Compound, Space group, Case, Theory, Result
Co2B, I4/mcm, "+3% biaxial strain in the (001) plane, other dimensions held", LDA, average distance from each atom to its closest neighbor 2.110 Å; shortest Co–neighbor distance in the first coordination shell 2.137 Å; longest Co bond length in the first coordination shell 2.650 Å
ordered In0.5Ga0.5P0.25Sb0.75, #160, -, MACE-MPA-0 (machine-learned potential), volume 30.4 Å³/atom